Simulation summary

regular indium–oxygen bond near the interface of Al2O3 on cation-terminated In0.5Ga0.5As(001), 0.5 Å into the amorphous Al2O3 from interface 1, the upper cation-terminated (001) face of In0.5Ga0.5As against Al2O3, total charge 0, reaction: among the atoms of In-O + HF, a step that breaks In-O and F-H and forms O-H / DFT-HSE06 (remark: one path at one site in one model; a more direct path may be much lower; not checked against measurements) / energy at the top of the minimum-energy path relative to the unreacted neutral site and isolated HF 0.76 eV